Simulation summary

Br2ClHK4 in P2/m, #10, neutral Cu in an interstitial position (Cu_i), 32-atom supercell; AM05; total spin moment per cell 1 μB; highest spin magnetic moment among all atomic sites 0.540 μB
tungsten(VI) oxide (WO3) in Pm-3m, #221, Pt substituting for W (Pt_W), doped with 11.1% platinum; r²SCAN; total spin moment per cell 2 μB; highest spin magnetic moment among all atomic sites 0.137 μB
Ge3N8SiSn2 in R3m, #160, neutral missing Sn atom (v_Sn) (6-fold site), 28-atom supercell; r²SCAN; total spin moment per cell 4 μB; highest spin magnetic moment among all atomic sites 0.547 μB
Al2GeO4 in Ama2, #40, Si substituting for Al (Si_Al), sublattice concentration 1/12; GGA-PBEsol; total spin moment per cell 1 μB; highest spin magnetic moment among all atomic sites 0.175 μB
strontium orthostannate (Sr2SnO4) in P4_2/ncm, #138, Mn substituting for Sn (Mn_Sn), sublattice concentration 1/4; PBEsol+U; total spin moment per cell 3.002 μB; highest spin magnetic moment among all atomic sites 3.026 μB
CsI2K2ORb in I4mm, #107, neutral missing Rb atom (v_Rb), 35-atom supercell; HLE16; total spin moment per cell 0.999 μB; highest spin magnetic moment among all atomic sites 0.470 μB
CaMnO4Sr in I4mm, #107, neutral Mn-on-Sr antisite (Mn_Sr), 28-atom supercell; TM (remark: doubtful); total spin moment per cell 1 μB; highest spin magnetic moment among all atomic sites 4.412 μB
Al4Ga4N7P in Cm, #8, neutral native P interstitial (P_i), 32-atom supercell; HSE12 (remark: doubtful); total spin moment per cell 0.000 μB; highest spin magnetic moment among all atomic sites 0.135 μB
Hf2N2O in I4/mmm, #139, As substituting for O (As_O), sublattice concentration 1/5; r²SCAN; total spin moment per cell 1 μB; highest spin magnetic moment among all atomic sites 0.355 μB
ordered AlAs0.375Sb0.625 in Pm, #6, neutral missing Al atom (v_Al) (site 4 of 6), 64-atom supercell; optB86b-vdW (remark: doubtful); total spin moment per cell 0.431 μB; highest spin magnetic moment among all atomic sites 0.037 μB
AtCoO6Pb in P312, #149, neutral H in an interstitial position (H_i), 27-atom supercell; TASK (remark: doubtful: the moment doesn't fit the electron count, so bands are partly filled on this k-mesh); total spin moment per cell 12.48 μB; highest spin magnetic moment among all atomic sites 3.082 μB
ceria (CeO2) in Fm-3m, Re substituting for Ce, 1 in 16; GGA-PBEsol; total spin moment per cell 3 μB; highest spin magnetic moment among all atomic sites 0.379 μB